| Crystal | Space group | System | Theory | Remark | Substitution energy [eV] |
|---|---|---|---|---|---|
| InSb-IV | No. 63 | substitutional selenium on the antimony site (Se_Sb) (6-fold site), 1 in 12 | LDA | doubtful: it includes the strain energy of another functional's geometry | -0.82 |
| Ag2Cu2TiS4 | I-42m | Hf substituting for Ti, 1 in 4 | HSE | doubtful: it includes the strain energy of another functional's geometry | -0.05 |
| ordered In0.125Al0.875As | No. 160 | substitutional gallium on the aluminum site (Ga_Al) (site 2 of 7), 1 in 21 | r²SCAN | - | 0.38 |
| Na2CdBr4 | No. 65 | substitutional rubidium on the sodium site (Rb_Na), 1 in 8 | r²SCAN+rVV10 | - | 0.05 |
| D024 TiPd3 | - | substitutional antimony on the titanium site (Sb_Ti) (site 2 of 2), 1 in 12 | SevenNet-0 (machine-learned potential) | - | 1.46 |
| InGa2 | No. 227 | substitutional mercury on the indium site (Hg_In), 1 in 8 | AM05 | doubtful: it includes the strain energy of another functional's geometry | 0.02 |
| TaRuAu | No. 107 | substitutional nickel on the gold site (Ni_Au), 1 in 9 | LDA | - | 0.28 |
| Hf3Te2 | No. 139 | substitutional sodium on the hafnium site (Na_Hf) (13-fold site), 1 in 15 | r²SCAN+D3(BJ) | - | 1.41 |